CH$_{3}$CH$_{2}$OH* → CH$_{3}$CH$_{2}$O* + H* step on Mo(110) with a PhCH3 precoverage of 1.1 nm⁻², slab cell with a surface area of 1.75 nm² by rev-vdW-DF2 (remark: this method missed its lab check on clean surfaces' barriers; any barrier to entering the layer is left out) -> E$_{TS}$ − E(gas-phase reactant) -0.63 eV